First-principles data

Within harmonic transition-state theory on optB88-vdW//rev-vdW-DF2, H₂_ad → 2 H_ad on Mo(110) with a preadsorbed Cl layer of 5.3 atoms nm⁻² (slab cell with a surface area of 1.12 nm²) (remark: the same calculation in rev-vdW-DF2 missed its lab check on clean surfaces' barriers) is found to have a log10(k_1/s⁻¹), forward step, T = 200 °C of 12.5, a log10(k_1/s⁻¹), forward step, T = 300 °C of 12.5, a log10(k_1/s⁻¹), forward step, T = 400 °C of 12.5, a log10 k_b (s⁻¹ per site, unit coverages) at 300 °C of 4.8 and a log10 of the reactive sticking probability at 300 °C, assuming no blocking by the layer of -1.5.
Within rev-vdW-DF2, Me-amd* + BH₂* formation from BH₂N(C(CH₃)(NCH₃))(CH₃)* on a (111)-oriented Ni surface (Me-amd: N,N'-dimethylacetamidinate) is found to have a transition-state B–N bond length for the bond being broken of 2.50 Å, a transition-state imaginary-mode wavenumber with immobile slab atoms, sign dropped of 50 cm-1, a net adsorbate charge at the transition state from Bader analysis of -0.46 e and a ZPE correction to E_a,fwd of -0.08 eV.
Within r²SCAN+rVV10, the etch step (*Si)(*SiH)2SiH + CF2(g) → (*Si)(*SiH)SiH-CF2-*SiH (CF2 inserting into the Si-Si chain bond) on H-terminated Si(110) (one H per surface Si atom) (A_cell = 1.25 nm²) (remark: not checked against measurements) is found to have a reactant adsorption energy (negative if bound) of -0.16 eV and a relative energy of the product (separated reactants = 0) of -1.57 eV.
the sulfur–scandium neutral-atom pair in isolation (lowest state found, V(r)/(Z_1Z_2e²/4πε_0r)) was studied in scalar-relativistic r²SCAN (remark: not checked against measurements), where its ratio of the interatomic potential to the unscreened nuclear Coulomb repulsion at 1.6 Å equals 0.000411, its ratio of the interatomic potential to the unscreened nuclear Coulomb repulsion at 1.8 Å equals -0.00127 and its ratio of the interatomic potential to the unscreened nuclear Coulomb repulsion at 2 Å equals -0.00212.
Cl at the (101̄1)[12̄10] symmetric tilt boundary in hexagonal close-packed Ru (substitutional solute on the Ru site, 2.53 atoms nm⁻²) was studied in r2SCAN, where its d_min(Cl-Ru) equals 2.32 Å, its chlorine solute charge by Bader partitioning equals -0.52 e and its GB expansion along the plane normal, referenced to the clean GB equals 0.02 Å.
cyclo[CH₂CH₂CHCHCH]* decomposition to adsorbed cyclopentadiene and adsorbed atomic hydrogen on Al-terminated RuAl(100) was studied in r²SCAN+rVV10//rev-vdW-DF2 (remark: the same calculation in rev-vdW-DF2 missed its lab check), where its E_a from the adsorbed reactant equals 1.17 eV.
Within r²SCAN ΔSCF, the nearest metal to an H on metal at interstitial H (charge -1) in am-InGaZnO₄ (remark: not checked against measurements; a learned potential made the glass; without the cell's charged background, about 0.2 eV higher per unit of positive charge; some sites include a lasting rearrangement of the glass; most sites probably have a lower form) is found to have a lower end of the range of Zn 2p binding-energy shifts ΔE_b at 30 Zn sites (zero at the Zn mean of the film without defects) of -0.56 eV, a XPS binding-energy shift of Zn 2p from the zinc average in the defect-free film (highest value among 30 sites where the probed atom is Zn) of 0.52 eV, a Zn 2p core-level binding energy shift relative to the Zn average in the defect-free film, averaged over the 18 sites bonded to 3 O and 1 H of 0.03 eV and a Zn 2p core-level binding energy shift relative to the Zn average in the defect-free film, averaged over the 12 sites bonded to 4 O and 1 H of -0.15 eV.
The H-H pair (Hᵢ–Hᵢ) in quartz (SiO₂) (P3₂21) (total magnetization (μB): 1 for q = -1, 0 for q = -2) was studied in r2SCAN (remark: one charge is never the lowest (negative U); the pair isn't bound at some charges; such values missed their lab check), where its relaxation energy in charge state -1, from the equilibrium geometry of charge state -2 equals 2.20 eV and its relaxation energy in charge state -2, from the equilibrium geometry of charge state -1 equals 2.39 eV.
A Bi-for-In substitution (Bi_In) in bixbyite In₂O₃ (Ia3̄) (6-fold O-coordinated In site, mean distance 2.19 Å, total magnetic moment 1 μB for q = +1 and 0 μB for q = 0) was studied in r²SCAN + one-dimensional multiphonon theory with HSE06 coupling (remark: near or past the s-wave limit, so it only shows fast capture; such values missed their lab check badly, and real capture can be far faster), where its σ_n(T = 300 K) for direct multiphonon capture of an electron at a defect of charge +1 equals 1.4e-12 cm².
The H-Ti pair (Hᵢ–Ti_Si) in β-Si₃N₄ (charge +1, atom: N with 1 H at 1.07 Å, 2 Si at 1.78 to 1.79 Å and 1 Ti at 2.00 Å, 1.1 Å from the defect) was studied in PBEsol ΔSCF on r²SCAN geometries (remark: such values missed their lab check), where its N 1s BE shift referenced to the same crystallographic site in the pristine host equals 1.48 eV and its N 1s BE shift referenced to the mean over N sites in the pristine host equals 1.20 eV.
the elementary step AlHF* → AlH* + F* at the Al/Ni-terminated (110) surface of NiAl was studied in r²SCAN+rVV10//rev-vdW-DF2 (remark: the same calculation in rev-vdW-DF2 missed its lab check), where its E_a from the adsorbed reactant equals 0.99 eV.
An In atom (bonded to 6 N) of gaseous tris(N,N'-diisopropylformamidinato)indium (In(iPr-fmd)3) (free molecule) was studied in HSE06 ΔSCF on r²SCAN+rVV10 geometries (remark: its lab check passed, but lacked some of these elements; its calibration, in a metal, may not carry over), where its In 3d5/2 BE (vs. E_vac, one-point calibration to experiment) equals 449.24 eV.
SiClI adsorbed on Si-terminated hexagonal MoSi2(10-11) was studied in RPBE//rev-vdW-DF2 (remark: the same calculation in rev-vdW-DF2 missed its lab check; the surface itself rearranges), where its reaction energy of formation from gaseous HCl, SiH₄, HI and H₂ equals -1.67 eV.
An interstitial Fe atom (Feᵢ) in m-HfO₂ (charge +2, spin 2, about Ci symmetry, nucleus: Fe with 4 O at 1.94 to 1.98 Å and 2 Hf at 2.54 Å, part of the defect and with the most spin) was studied in HSE06, where its site spin magnetisation (Voronoi-cell integration) equals 3.617 electrons, its N_s↑ − N_s↓ in the atom's PAW sphere equals 0.025 electrons, its p-projected spin magnetization within the atom's PAW sphere equals 0.016 electrons and its N_d↑ − N_d↓ in the atom's PAW sphere equals 3.536 electrons.
Within HSE06, La on Zr's site in a stack of amorphous ZrO2 between TiN(001) electrodes with 5.2 more O per nm² (8.9 Å from the electrode's outer plane at interface 1, in the amorphous ZrO2, at a site bonded to 6 O, 8.6×10¹³ per cm²) (remark: one site in one model) is found to have a defect charge state q at the Fermi level of the electrode of -1 e, a change in the electrode's Bader electron count caused by the defect of -0.37, a nearest-neighbour distance of the La atom (La–O) of 2.28 Å and a net Bader charge of the La atom of 2.21 e.
The reaction B-O + HCl → B-Cl + H-O of one molecule with one B-O bond in BPSG oxide with atomic ratios B/Si = 3/14 and P/Si = 2/14 (simulation cell Si₂₈B₆P₄O₇₅) (for cleavage of an individual 1.37 Å B–O bond chosen for a low-lying transition state, target B bearing 3 O, departing O shared by 1 B and 1 Si, bridging angle 118°) was studied in rev-vdW-DF2 on r²SCAN+rVV10 geometries (remark: the same calculation in r2SCAN+rVV10 missed its lab check on reaction energies; the glass is a bond-switching model; the attacked bond doesn't fully break), where its Δ_rE relative to the infinitely separated molecule and glass, negative if exoergic equals 0.45 eV.
An O atom (bonded to 2 In and 2 Zn; 3.22 Å from the defect) at an O vacancy holding two H (charge +2; as one H on metal and a hydroxyl; the missing O was bonded to 1 In, 2 Ga and 1 Zn; nearest metals Zn at 1.8 Å, In at 2.0 Å, Ga at 2.4 Å, Ga at 2.8 Å and Ga at 3.2 Å) in amorphous In-Ga-Zn oxide (In:Ga:Zn = 1:2:1) was studied in LAK on r²SCAN geometries (remark: such values missed their lab check; a learned potential made the glass; includes a lasting rearrangement of the glass; the sign means little, as η is near 1), where its electric quadrupole coupling constant C_Q of the O-17 nucleus equals -2.17 MHz.
the gas-phase reaction [In(OiPr)3]2 → 2 In(OiPr)3 was studied in PBE0-D3(BJ) (remark: not checked against measurements), where its enthalpy of dissociation at 298 K equals 219.1 kJ/mol and its entropy of reaction at 298 K and 1 bar equals 194 J/(mol K).
Within r2SCAN, AlN with dual cation substitution by Mg (16.7%) and Zr (16.7%) in the layered-hexagonal (h-BN-type) phase, layers held planar (zero external stress, random alloy modelled by one Al₃₂Mg₈Zr₈N₄₈ SQS) (remark: not checked against measurements) is found to have a unit-cell parameter a of 3.420 Å and a c-axis length of 4.311 Å.
Within scalar-relativistic Hartree-Fock, the scandium–nickel neutral-atom pair in isolation (lowest-lying state found, measured from the free-atom dissociation limit) (remark: not checked against measurements) is found to have a two-body interaction energy at 1.8 Å separation of 4.836 eV.
Within HSE06 (partly with r²SCAN force constants) + T-matrix and Boltzmann transport, an interstitial Zn atom (Znᵢ) in alpha-Al₂O₃ (R3̄c) (+2 charge state, 1 × 10²⁰ defects per cm³, excluding scattering by free carriers, isotropic average) (remark: the same calculation in r2SCAN missed its lab check on dopants that give free carriers; the defect's scattering is probably a little low) is found to have a phonon thermal conductivity degradation (T = 300 K) of 25 % and a thermal resistivity increment ΔW (300 K) of 9.1 m K/kW.
An O atom (bonded to 1 In and 3 Zn; 3.30 Å from the defect) at interstitial H (charge -1; as a hydroxyl; nearest metals Zn at 2.4 Å, Zn at 2.4 Å, In at 2.5 Å, In at 2.6 Å and Zn at 3.4 Å) in amorphous In-Zn oxide (In:Zn = 1:3) was studied in LAK on r²SCAN geometries (remark: such values missed their lab check; a learned potential made the glass; it may ionize in a larger cell; metals trap two of the electrons, and in HSE06 such forms are almost never as stable as charge +1; the sign means little, as η is near 1), where its electric quadrupole coupling constant C_Q of the O-17 nucleus equals 1.50 MHz.
Within r²SCAN + T-matrix and Boltzmann transport, a Br-for-N substitution (Br_N) in wurtzite AlN (P6₃mc) (1×10²⁰ cm⁻³ of defects in the +2 charge state, neglecting phonon-carrier scattering) (remark: this method missed its lab check on dopants that give free carriers; the defect's scattering is probably a little low) is found to have a κ_lat perpendicular to c at 300 K of 126 W/m·K and a lattice thermal conductivity along the c axis at 300 K of 125 W/m·K.
An interstitial W atom (Wᵢ) in rhombohedral AlF₃ (dopant-favourable growth limit, μ_W − μ_W(elemental) = 0 eV) was studied in r²SCAN with HSE06 band edges (remark: a lower state may be missing; not checked against measurements), where its formation energy E_f of the defect with charge +1 for a Fermi level at the top of the valence band equals 3.63 eV and its formation energy E_f of the defect with charge -2 for a Fermi level at the top of the valence band equals 29.32 eV.
Within r²SCAN+rVV10, Pca21-phase ZrO₂ with scandium on 6.25% of its cation sites, 1.56% of its O sites vacant to compensate and a further 1.56% vacant without compensation (zero external stress, random alloy modelled by one Zr₃₀Sc₂O₆₂ SQS) (remark: not checked against measurements) is found to have a unit-cell parameter a of 5.256 Å, a cell length b of 5.057 Å and a c-axis length of 5.087 Å.
Within r²SCAN+rVV10, a single Cu adatom on Ta(110) with Si in a quarter of its top layer (remark: this method missed its lab check on metal adatoms; the added element's arrangement is assumed) is found to have an E_ads (vs. isolated atom, negative = bound) of -4.132 eV.
Within transition-state theory with Eckart tunneling on CCSD(T)//ωB97X-D3(BJ), the gas-phase conversion of ZrF₄ to ZrF₃I via protonolysis by HI with release of HF (remark: the same calculation in ωB97M-V missed its lab check on rates; its basis overbinds saddles with such heavy atoms, so the barrier is probably too low) is found to have a base-10 logarithm of the limiting high-pressure rate constant k_∞ in cm³ molecule⁻¹ s⁻¹ at 100 °C of -17.2, a base-10 logarithm of the limiting high-pressure rate constant k_∞ in cm³ molecule⁻¹ s⁻¹ at 200 °C of -16.3, a base-10 logarithm of the limiting high-pressure rate constant k_∞ in cm³ molecule⁻¹ s⁻¹ at 300 °C of -15.6 and a base-10 logarithm of the limiting high-pressure rate constant k_∞ in cm³ molecule⁻¹ s⁻¹ at 400 °C of -15.1.
Within PBE0-D3(BJ)//ωB97X-D3(BJ), gas-phase ion-pair production with cation rearrangement (e⁻ + WH₃ → WH₂⁺ + H⁻ + e⁻) (remark: not checked against measurements) is found to have a reaction threshold energy from thermochemistry at 0 K of 10.54 eV.
Within DD-RSH-CAM, a Hf-for-Ca substitution (Hf_Ca) in CaF₂ (Fm3̄m) is found to have a r_min(Hf–F), charge state q = +2 of 2.11 Å, an off-center distance of the Hf dopant, charge state +2 of 0.00 Å, a r_min(Hf–F), charge state q = +1 of 2.21 Å, an off-center distance of the Hf dopant, charge state +1 of 0.00 Å, a r_min(Hf–F), charge state q = 0 of 2.35 Å and an off-center distance of the Hf dopant, charge state 0 of 0.00 Å.
the transition state of the gas-phase reaction HfCpCl3 + SiH(OSiH3)3 → HfHCl3 + Si(OSiH3)3(cyclo[CHCHCHCHCH]) (singlet path; second reactant: a molecular model of a hydride; surface modeled: silica) was studied in ωB97X-D3(BJ) (remark: another of the model's groups binds in the highest saddle, which may lie too low), where its interatomic distance R(Si-C) of the incipient bond equals 2.70 Å and its Mayer bond order of the developing silicon–carbon bond equals 0.20.
Within one-shot HSE06 on r²SCAN+rVV10 orbitals and geometries, a free-standing ZrO₂ slab (parent phase: monoclinic P21/c, orientation: (010), cation layers: 6) (1 substitutional (NH)_O per 27 Å² of each surface) (remark: this method missed its lab check; sensitive to the arrangement of H; the k-mesh can miss a band edge) is found to have an ionization energy (IE) from the bulk VBM to the mean vacuum level of the two faces of 7.72 eV.
polar orthorhombic (Pca21) ZrO2 with Y on 12.5% of the cation sites and compensating vacancies on 3.12% of the O sites, with the dopants clustered on neighbouring sites (stress-free, Zr28Y4O62 cell) was studied in r²SCAN+rVV10 (remark: the polar phase is strongly distorted), where its Y effective coordination number equals 6.6, its average length of bonds to Y equals 2.273 Å, its Zr effective coordination number equals 6.5, its average length of bonds to Zr equals 2.143 Å, its O effective coordination number equals 3.4 and its average length of bonds to O equals 2.155 Å.